Pt5PdGe2Si in Amm2 by PET-OMat-S (machine-learned potential) -> Voigt–Reuss–Hill shear modulus 40.78 GPa, VRH-averaged elastic modulus E 113.7 GPa, Poisson's ratio νH in the Hill approximation 0.394, vL (polycrystal) 3.944 km/s, polycrystalline transverse sound velocity 1.651 km/s, θD^el 223.1 K
AlIn3P4 in P-4m2, tetragonal by PET-OMAD-S+D3(BJ) (machine-learned potential) -> Voigt–Reuss–Hill shear modulus 32.40 GPa, VRH-averaged elastic modulus E 84.81 GPa, stiffness matrix element C11 124.9 GPa, stiffness matrix element C12 37.07 GPa, stiffness matrix element C13 60.40 GPa, stiffness matrix element C33 100.0 GPa
Al3PAs2 in Imm2, orthorhombic by GFN1-xTB (tight binding) -> Voigt–Reuss–Hill shear modulus 31.74 GPa, VRH-averaged elastic modulus E 82.46 GPa, Poisson's ratio νH in the Hill approximation 0.299, estimated Vickers hardness (empirical correlation) 4.793 GPa, vL (polycrystal) 5.732 km/s, polycrystalline transverse sound velocity 3.069 km/s
NiPt3IrFe3 in P2/m, monoclinic by MACE-MPA-0 (machine-learned potential) -> Voigt–Reuss–Hill shear modulus 100.2 GPa, VRH-averaged elastic modulus E 261.6 GPa, Poisson's ratio νH in the Hill approximation 0.306, vL (polycrystal) 4.891 km/s, polycrystalline transverse sound velocity 2.586 km/s, θD^el 357.8 K